Calculated properties

* Pt in place of one Si atom 4.2 Å below the Si-terminated MnP-type RhSi(011) surface, axes b < a < c: r²SCAN+rVV10 on rescaled rev-vdW-DF2 geometries (remark: the same calculation in rev-vdW-DF2 missed its lab check on pure metals) reaction energy ΔE for host + Pt(s) → Pt-substituted host + Si(s) 3.22 eV
* wurtzite AlN doped with 4.17% La on the cation sites, relaxed lattice parameters and positions (zero stress), one Al₄₆La₂N₄₈ SQS, no configurational averaging: r²SCAN+rVV10 c-axis longitudinal speed of sound under open-circuit conditions 10.44 km/s
* clean W(110) single-crystal surface, ordered monolayer of the thiol C11H24S (R-SH → RS* + ½ H2, R = undecyl), Γ = 4.72 molecules nm⁻², 1/cell: optB88-vdW on rev-vdW-DF2 geometries (remark: not checked against measurements) grafting energy per molecule from the vapour onto the ungrafted surface (favourable when negative) -3.50 eV
* B substituting for Si at the coincidence interface of Si-terminated NiSi2(111) with Ti-terminated TiN(111), substituting on the most compressed Si site, one solute atom per 0.88 nm², matched at 7:12 surface cells, rotated by 10.9°, TiN strained by -2.8% and -2.8%: r²SCAN (remark: not checked against measurements; an idealized interface, with no sites tried inside the TiN) E_seg relative to a substitutional site in bulk NiSi₂ (negative if bound) -0.01 eV